Computed values

## ReF₆ on hydroxylated α-cristobalite SiO₂(101) with 4.9 Q3 silanols per nm², coverage 0.61 per nm², intact
r2SCAN+rVV10 results
deformation energy of the substrate: 0.01 eV
adsorbate contribution to the deformation energy: 0.01 eV
ΔE_int of the deformed adsorbate and slab: -0.42 eV
E_ads,nl (nonlocal dispersion part of the adsorption energy): -0.25 eV